{"formula": "Li3Ti8O16", "sg": "P-4m2", "case": "[001] axis strained uniaxially by -1.5%", "xc": "PBEsol", "average volume per atom [Å3/atom]": 10.7}
{"formula": "TiRuIr2O8", "sg": "Cmm2", "xc": "PBE", "enthalpy of formation [eV per atom]": -1.39}
{"formula": "MoSeTe", "sg": "P-6m2", "xc": "r2SCAN+rVV10", "calculated band gap [eV]": 0.68}
{"formula": "KAsTe2", "sg": "P4/mbm", "xc": "PET-MAD-S 1.6 (machine-learned potential)", "c44 [GPa]": 6.89, "ν (Hill average)": 0.285, "longitudinal sound velocity v_l (polycrystalline) [km s⁻¹]": 2.495, "polycrystalline shear wave velocity [km s⁻¹]": 1.369, "Debye temperature from elastic constants [K]": 139.9}
{"formula": "Cd2SeS", "sg": "Pmn21", "case": "(001) biaxial strain, ε = +0.5%", "xc": "HSE06@PBE", "calculated band gap [eV]": 1.45}
{"formula": "MoSnS4", "sg": "Cmmm", "case": "at 1 gigapascals", "xc": "LAK", "density of states N(E) averaged over approximately E_F ± 0.2 eV [states/eV per atom]": 0.423}
{"formula": "hafnium germanate (HfGeO4)", "sg": "Cmmm", "xc": "LDA", "lowest optical phonon frequency at Γ (imaginary shown as negative) [cm-1]": 106.4}
{"formula": "CuPt-ordered InGaSb2", "sg": "R3m", "case": "under biaxial strain of -2.4% in the (0001) plane, other dimensions fixed", "xc": "PBE", "remark": "without LO-TO splitting", "highest phonon wavenumber at q = 0 (without LO–TO splitting) [cm-1]": 209}
{"formula": "InGa2PAs2", "sg": "Imm2", "xc": "PBEsol", "lattice constant a [Å]": 4.037, "unit cell dimension b [Å]": 4.053, "c-axis lattice parameter [Å]": 17.26, "ρ [g/cm^3]": 5.117, "avg. NN distance r_NN [Å]": 2.448, "shortest Ga–neighbor distance in the first coordination shell [Å]": 2.395}
{"formula": "InBiC3N6", "sg": "R3c", "xc": "PBEsol", "lowest optical phonon frequency at Γ (imaginary shown as negative) [cm-1]": 50.65}
{"formula": "In2CS", "sg": "R3m", "xc": "LDA", "c-axis lattice parameter [Å]": 19.55}
{"formula": "CsCl-type LiAg", "sg": "Pm-3m", "xc": "PBE", "ν (Hill average)": 0.362}
{"formula": "Si3Ge2Sn", "sg": "P3m1", "xc": "PBEsol", "lattice constant a [Å]": 4.029, "c-axis lattice parameter [Å]": 19.77, "ρ [g/cm^3]": 4.162, "avg. NN distance r_NN [Å]": 2.431, "shortest Ge–neighbor distance in the first coordination shell [Å]": 2.395, "longest Ge bond length in the first coordination shell [Å]": 2.641}
{"formula": "Zn2Ge2N3Cl3", "sg": "R3", "xc": "PBEsol+D3", "remark": "doubtful", "reciprocal of the direction-averaged inverse hole effective mass [m_e]": 0.959}
{"formula": "InGaSc2N4", "sg": "P3m1", "xc": "r2SCAN", "average volume per atom [Å3/atom]": 13.9}
{"formula": "PbSi3C2Ge2", "sg": "R3m", "xc": "LDA", "enthalpy of formation [eV per atom]": 0.21}
{"formula": "Na2AgBiSb2", "sg": "P-4m2", "xc": "PET-MAD-S 1.6 (machine-learned potential)", "remark": "doubtful: it relaxed to a cell whose proportions differ from the given one's by over 8%", "c44 [GPa]": 6.27, "ν (Hill average)": 0.415, "longitudinal sound velocity v_l (polycrystalline) [km s⁻¹]": 2.280, "polycrystalline shear wave velocity [km s⁻¹]": 0.871, "Debye temperature from elastic constants [K]": 95.10}
{"formula": "Ge13Si3", "sg": "Cm", "case": "-1% uniaxial strain along [010]", "xc": "Tersoff (force field)", "average volume per atom [Å3/atom]": 22.0}
{"formula": "6H-GeC", "sg": "P63mc", "case": "started as P63mc (form 1)", "xc": "PET-MAD-S 1.6+D3(BJ) (machine-learned potential)", "average volume per atom [Å3/atom]": 11.8}
{"formula": "PtCuAl2", "sg": "P2/m", "case": "(001) biaxial strain, ε = +3%", "xc": "PBEsol", "longest Pt bond length in the first coordination shell [Å]": 2.916, "strain component in the direction normal to (001) [%]": -2.359}
{"formula": "Zr2NbCN2", "sg": "Cm", "case": "Cm ordering, 56% unlike pairs", "xc": "PBEsol", "average volume per atom [Å3/atom]": 12.5}
{"formula": "ThSbTe", "sg": "P4/nmm", "case": "+1% biaxial strain in the (100) plane", "xc": "r2SCAN", "c-axis lattice parameter [Å]": 9.268, "ρ [g/cm^3]": 8.715, "avg. NN distance r_NN [Å]": 3.245, "shortest Te–neighbor distance in the first coordination shell [Å]": 3.304, "longest Te bond length in the first coordination shell [Å]": 3.406, "strain component in the direction normal to (100) [%]": -1.006}
{"formula": "PtPb3Se3Te", "sg": "P4/mmm", "xc": "RPBE", "enthalpy of formation [eV per atom]": -0.22}
{"formula": "Nd2Mn12As7", "sg": "P-3", "xc": "PBE", "remark": "4f levels left out", "calculated gap between occupied and unoccupied bands at the sampled k-points (may overestimate the band gap, reported as 0 below 0.1 eV) [eV]": 0.00}
{"formula": "gallium (Ga)", "sg": "Cmce", "xc": "r2SCAN+D3(BJ)", "remark": "doubtful", "average Fermi velocity [10⁵ m/s]": 7.762}
{"formula": "Sn3SSe5", "sg": "P3m1", "xc": "optB88-vdW", "remark": "doubtful", "electron effective mass [m_e]": 0.29}
{"formula": "h-yttrium orthoferrite", "sg": "P63/mmc", "case": "opposite spins on successive (0001) layers", "xc": "r2SCAN", "magnetization M [μ_B/atom]": 0.00}
{"formula": "Sc4Al3N7", "sg": "Immm", "case": "+2.4% biaxial strain in the (001) plane", "xc": "PBEsol", "lattice constant a [Å]": 3.095, "unit cell dimension b [Å]": 4.471, "c-axis lattice parameter [Å]": 21.04, "ρ [g/cm^3]": 4.093, "avg. NN distance r_NN [Å]": 2.132, "shortest Al–neighbor distance in the first coordination shell [Å]": 2.055}
{"formula": "BaSrZrNbO6", "sg": "F-43m", "case": "(110) biaxial strain, ε = -0.8%", "xc": "PBEsol", "ρ [g/cm^3]": 6.155, "avg. NN distance r_NN [Å]": 2.184, "shortest Sr–neighbor distance in the first coordination shell [Å]": 2.872, "longest Sr bond length in the first coordination shell [Å]": 2.916, "strain component in the direction normal to (110) [%]": 0.647}
{"formula": "Ca5TiMn4O15", "sg": "Pmm2", "xc": "PBE+U", "largest local magnetic moment (spin contribution) [μ_B]": 3.030}
{"formula": "CuAlSiSe4", "sg": "I-4", "case": "+3% biaxial strain in the (001) plane, other dimensions held", "xc": "PW91+U", "calculated minimum direct band gap [eV]": 1.805}
{"formula": "YFe4Al8", "sg": "I4/mmm", "case": "(001) biaxial strain, ε = +0.8%", "xc": "PBEsol", "strain component in the direction normal to (001) [%]": -0.307}